First-principles data

[ωB97M-V//ωB97X-D3(BJ)] gas-phase dissociative electron attachment e⁻ + Mo(NtBu)(NH2) → Mo(NH2)⁻ + NtBu (remark: not checked against measurements): thermochemical threshold at 0 K = 3.94 eV
[rev-vdW-DF2//r²SCAN+rVV10] hydroxylated α-cristobalite SiO2(101) with 4.9 single silanols per nm², reaction Mg-O-H* + HfCl4 → Mg-O-HfCl3* + HCl (next cycle's ligand exchange; following O-H* + MgCp2 → O-Mg(C5H5)* + CpH and then O-Mg(C5H5)* + H2O → O-Mg(OH)* + CpH; the grafted Mg is bonded to two O and one OH of the surface), 1.63 nm² simulation cell (remark: r2SCAN+rVV10 missed its lab check on barriers; other bonds change too; the reference surface relaxed to a lower form): ΔE‡ (from the adsorbed state) = 1.60 eV, transition-state energy relative to the separated reactants = -0.23 eV, reverse reaction barrier relative to the adsorbed product state = 0.28 eV, overall energy barrier including desorption (largest rise from any state to a later one) = 1.78 eV
[ωB97M-V//r²SCAN+rVV10] ZnF2(110), reaction Zn* + 2 F* + TMEDA(g) → Zn vacancy + ZnF2(TMEDA)(g) (TMEDA = tetramethylethylenediamine) at a top Zn atom (originally bonded to 5 F), 1.65 nm² cell (remark: not checked against measurements): overall energy of reaction per atom etched = 1.98 eV
[r²SCAN+rVV10] Si(001)-(2×1) surface terminated with hydrogen except at the reaction site, band of the umbrella of SiH3 bonded to Ge (one mode per cell) at the reacting site after the step SiH4(g) → SiH3* + H* (at the two atoms of one dimer (bare Ge and bare Ge)), slab model with a cell area of 2.4 nm² (remark: the product may have lower forms): wave number (harmonic) = 853 cm^-1, harmonic frequency of the deuterated isotopologue (D replacing H) = 633 cm^-1
[r²SCAN-D4//ωB97X-D3(BJ)] dissociative (e,2e) reaction of gas-phase NbS2 leading to neutral NbS and the S⁺ ion (remark: not checked against measurements): thermochemical threshold at 0 K = 15.43 eV
[ωB97X-D3(BJ)] gaseous Ge(iPr)Cl3⁻, doublet, anion of: trichloro(isopropyl)germane: Hirshfeld partial charge on germanium = 0.23 e, isopropyl Hirshfeld charge = -0.23 e, least positive chlorine partial atomic charge (Hirshfeld) = -0.38 e, maximum Hirshfeld atomic charge q_max(Cl) = -0.27 e, integrated spin density on the Ge atom (Hirshfeld partitioning) = 0.47, Hirshfeld spin population on the isopropyl ligand = 0.08
[HSE06 + transition-state theory with a kT/h prefactor] an O vacancy near the interface of SiO2 on 4H-SiC(11-20), 0.0 Å into the amorphous SiO2 from interface 1, total charge 0, reaction: Si-Si + H2O → Si-OH + H-Si (remark: one path at one site in one model; an end point may not be fully relaxed; may include a change elsewhere in the stack; the path dips below its start; not checked against measurements): lg(kf/s⁻¹), ZPE-corrected, at 125 °C = -0.1, lg(kf/s⁻¹), ZPE-corrected, at 400 °C = 5.4
[ωB97X-D3(BJ)] gaseous TiCpH3⁻, doublet, anion of: (cyclopentadienyl)trihydridotitanium: E_ZPE = 2.707 eV
[transition-state theory on rev-vdW-DF2//r²SCAN+rVV10] clean (111) surface of copper, HfCl4 adsorbed on a full inhibitor layer of hexafluoroacetylacetone (enol) (bound by Hhfac → C5HO2F6* + ½ H2; 2.7 per nm²), less one molecule per cell,, 1.48 nm² periodic slab model (remark: not checked against measurements; with estimated vibrations): Arrhenius parameter Ea of molecular desorption at 250 °C = 0.60 eV, decadic logarithm of the molecular desorption rate constant in s⁻¹ at 150 °C = 9.7, decadic logarithm of the molecular desorption rate constant in s⁻¹ at 250 °C = 11.1, decadic logarithm of the molecular desorption rate constant in s⁻¹ at 350 °C = 12.0
[RPBE on r²SCAN geometries] ScAl3 (Pm-3m, No. 221), Li diffusion by exchange with a vacancy, at an Al lattice site with a paired Al vacancy, rich limits bounded by the pure elements or by spontaneously forming vacancies, no competing compounds included (remark: the same calculation in r2SCAN missed its lab check; diffusion in real samples may be far faster): activation energy of diffusion with equilibrium vacancies, Al-rich = 2.39 eV, activation energy of diffusion with equilibrium vacancies, Sc-rich = 1.81 eV
[PBE0-D3(BJ)/SMD//B3LYP-D4 with no outer waters] the aqueous equilibrium [Hf(O2)(OH)4(H2O)]²⁻ + H2O2 ⇌ [Hf(HO2)(O2)(OH)3(H2O)]²⁻ + H2O, ligand, in any protonation state: peroxide (remark: not checked against measurements, and ωB97M-V/SMD's mean absolute error on binding constants is 8.1 log units): log K at 25 °C = 2.7
[r²SCAN+rVV10] 6-cation-layer unsupported (001) slab of anatase TiO2 (space group I41/amd), 2×2 slab model with a 57 Å² cross section, 3 HF added to each of its two faces (remark: not checked against measurements): mean effective coordination number CN_eff for cation plane 1 from the top surface and its counterpart from the bottom surface = 5.2, mean effective coordination number CN_eff for cation plane 2 from the top surface and its counterpart from the bottom surface = 5.9, mean effective coordination number CN_eff for cation plane 3 from the top surface and its counterpart from the bottom surface = 6.0
[CCSD(T)//ωB97X-D3(BJ)] gas-phase dissociative electron attachment e⁻ + AlEtCl2 → AlEtCl + Cl⁻ (remark: not checked against measurements): thermochemical threshold at 0 K = 1.59 eV
[ωB97M-V//ωB97X-D3(BJ)] the gas-phase dissociation ZnEt2(thf)⁺ → ZnEt2⁺ + THF, thf: tetrahydrofuran (remark: not checked against measurements): D(0 K) = 1.36 eV
[harmonic transition-state theory on rev-vdW-DF2] Co(C2H4)Cl(a) → CoCl(a) + C2H4(a), CoAl(110), Al/Co termination (remark: this method missed its lab check on barriers): log10 k_fwd (s⁻¹) at 200 °C = 8.5, log10 k_fwd (s⁻¹) at 300 °C = 9.4, log10 k_fwd (s⁻¹) at 400 °C = 10.1
[rev-vdW-DF2 with spin-orbit coupling] single-layer ZrS2 capped with an oppositely oriented PtSe2 monolayer in the AbC BaC arrangement, stacking sequence read from the bottom up, capital letters denote anions, lattice-matched by strain (remark: not checked against measurements; rough, as the gap is nearly or fully closed): Ev(Γ) vs. top-surface vacuum level = -5.622 eV, projected weight of the highest-energy valence band state on layer 1 from the bottom = 0.00 %, projected weight of the highest-energy valence band state on layer 2 from the bottom = 100 %, E_CBM(M) − E_vac (top side) = -5.537 eV, layer 1 character of the conduction-band minimum (bottom layer = 1) = 99 %, layer 2 character of the conduction-band minimum (bottom layer = 1) = 1 %